DFT results

## GaLi2, (010) slab, approximately 9 Å thick, with Pd on the outermost Li sites
PBE results
work function: 4.3 eV

## TiZrHfN3 (010) surface [Imm2], film thickness 4.4 Å
r2SCAN results
remark: doubtful: it includes the strain energy of another functional's geometry
surface energy: 1.5 J/m²

## RbLuSe2 [R-3m], (11-20) surface, 6.2 Å film
PBE results
surface energy: 0.6 J/m²

## Ni2PtIrSi4 [Pm]
r2SCAN+rVV10 results
remark: doubtful: it includes the strain energy of another functional's geometry
energy of formation: -0.6 eV per atom

## Bi3SbTe4Se2, nanosheet
LDA results
ionization potential: 5.5 eV

## wurtzite CuCl [P63mc], (10-10) surface, 6.6 Å film
r2SCAN results
remark: doubtful: the cells may differ in a second way, such as a distortion that only some of them made, so their differences needn't come from the stated change
ionization potential: 5.3 eV

## ZrGeTe (100) surface [P4/nmm], film thickness 7.8 Å
PBEsol results
surface energy: 1.3 J/m²

## Mo3NbN4 [P-6m2], neutral Mo-site vacancy (V_Mo) (site 2 of 2), 32-atom cell, μi = μi(pure element)
PBEsol results
defect formation energy: 1.1 eV

## TiSi, (001) film, about 10 Å thick, with Pt for the outermost Si
AM05 results
net moment: 0.1 μB per atom

## Sc4SeS5, sheet
LDA results
remark: doubtful
ionization potential: 6.8 eV

## wurtzite GaP [P63mc]
PBEsol results
energy of formation: -0.4 eV per atom
experiment: GaP (sphalerite, F-43m): formation enthalpy -24.4 kcal/mol, or -0.529 eV/atom (298 K, dissociation pressure)

## fluorite-type purple plague (110) surface, film thickness 8.6 Å
PBE results
mean distance to the nearest neighbour: 2.626 Å
distance between the film's outermost nuclei: 6.624 Å
shortest distance between two atoms: 2.596 Å

## ZnCd2S2Se [I-4m2]
LDA results
theoretical band gap: 0.8 eV

## BiAlO3 (11-20) surface [R-3], film thickness 7.6 Å
HSE03 results
ionization potential: 6.7 eV

## Zn2MgO3 [Cm]
PBE results
lattice constant a: 11.93 Å
lattice constant b: 3.294 Å
lattice constant c: 7.736 Å
density: 4.577 g/cm³
mean distance to the nearest neighbour: 1.992 Å
β of the conventional cell: 104.2 °

## anatase-type tin dioxide
PBE results
theoretical band gap: 1.3 eV
experiment: SnO2 (rutile, P42/mnm): band gap 3.5 eV